Simulation summary

* KH2N in P2_12_12, (100) slab, 9.2 Å thin film: HSE06 hybrid DFT calculated min. direct gap 3.077 eV
* Pb2Sn2S3Se in R-3m, (10-10) slab, 3.6 Å thin film: HSE06 hybrid DFT calculated min. direct gap 0.866 eV